First-principles data

- Sr₂DyMoO₆ (strontium dysprosium molybdenum oxide) (space group P2₁/c, #14): r²SCAN+U site-projected moment m(Mo), neglecting 4f moments 0.54 μB
- Rb₄Pr₃NpS₈ (rubidium praseodymium neptunium sulfide) (space group R3̄m, #166): r²SCAN+rVV10 site-projected moment m(Np), neglecting 4f moments 3.65 μB
- Tb₆RhBr₁₀ (terbium rhodium bromide) (space group P1̄, #2): r²SCAN+rVV10 site-projected moment m(Rh), neglecting 4f moments -0.06 μB
- NdNi4Cd (space group F-43m): DFT (r2SCAN) site-projected moment m(Nd), neglecting 4f moments -0.05 μB, site-projected moment m(Ni), neglecting 4f moments 0.24 μB
- Nd₃Co₁₃B₂ (neodymium cobalt boride) (space group P6/mmm, #191): DFT (r2SCAN) site-projected moment m(B), neglecting 4f moments -0.08 μB
- erbium manganite (ErMnO₃) (space group Pnma, #62): r²SCAN+U site-projected moment m(Mn), neglecting 4f moments 3.34 μB
- Er₆MnBi₂ intermetallic (space group P6̄2m, #189): r²SCAN+rVV10 site-projected moment m(Mn), neglecting 4f moments -3.61 μB
- ErPaMoO₆ (erbium protactinium molybdenum oxide) (space group P4₂nm, #102): DFT (r2SCAN) site-projected moment m(Pa), neglecting 4f moments 0.08 μB, site-projected moment m(Mo), neglecting 4f moments 1.04 μB
- NdPuSbI2 (space group P3m1): r²SCAN+rVV10 site-projected moment m(Pu), neglecting 4f moments 5.23 μB, site-projected moment m(Sb), neglecting 4f moments -0.06 μB
- Rb₃Tm₃NpS₈ (rubidium thulium neptunium sulfide) (space group R3̄m, #166): r²SCAN+rVV10 site-projected moment m(Np), neglecting 4f moments 2.93 μB
- Na₃Dy₃PaS₈ (sodium dysprosium protactinium sulfide) (space group R3̄m, #166): DFT (r2SCAN) site-projected moment m(Pa), neglecting 4f moments 0.90 μB
- Dy2CuGe4O12 (space group P-1): DFT (r2SCAN) site-projected moment m(Cu), neglecting 4f moments 0.71 μB